With r²SCAN+rVV10, we obtain for the band of the C-C stretch of CH bonded to two C and Ru (mixed with the bend of CH bonded to two C and Ru; the higher in wavenumber of 2 such; 2 modes per cell) at the reacting site after the step N-H* + RuCp2 → N-Ru(C5H5)* + CpH on NH2/NH-terminated β-Si3N4(0001) (6.0 NH2 nm⁻², 6.0 NH nm⁻²) (computational cell 1.5 nm² in area) (remark: the product may have lower forms) a mean length of the stretching bonds of 1.435 Å, a Cartesian force constant between the bond's two atoms (along the bond) of 27.5 eV/Å² and a share of the named motion in the band of 75 %.